| Compound | Space group | Functional | Remark | E<sub>form</sub> [eV/atom] |
|---|---|---|---|---|
| GaIn<sub>6</sub>PAs<sub>6</sub> | No. 160 | r2SCAN+D3(BJ)-ATM | - | -0.36 |
| Ir4Ni2AlIn5 | I4/mmm | LDA | - | -0.22 |
| Hf2RuRh | Fm-3m | r2SCAN+D3(BJ)+SOC | - | -0.86 |
| InSb<sub>3</sub>SeTe<sub>5</sub> | No. 160 | PET-OMAD-S (machine-learned potential) | doubtful: it includes the strain energy of another functional's geometry | -0.18 |
| FeRhSi<sub>2</sub> (iron rhodium silicide) | No. 123 | RPA@PBEsol | doubtful: it includes the strain energy of another functional's geometry | -0.34 |
| LaAlIn<sub>2</sub>O<sub>6</sub> (lanthanum aluminum indium oxide) | No. 148 | r2SCAN | - | -2.57 |
| CsPdI3 | C2/m | r2SCAN | - | -1.03 |
| RbInSnBr6 | P312 | LDA | doubtful: it includes the strain energy of another functional's geometry | -1.26 |
| Ba2IrCu | R3m | PET-OMAD-S (machine-learned potential) | - | -0.06 |
| CsRbLiRhBr6 | P3m1 | PBEsol | - | -1.37 |
| intermetallic MgMn<sub>2</sub>Au<sub>3</sub> | No. 123 | SevenNet-l3i5 (machine-learned potential) | not the ground state; doubtful: it relaxed to a cell whose proportions differ from the given one's by over 8% | -0.21 |
| BaNi<sub>2</sub>P<sub>4</sub> (barium nickel phosphide) | No. 139 | HSE06 | doubtful: it includes the strain energy of another functional's geometry | -0.72 |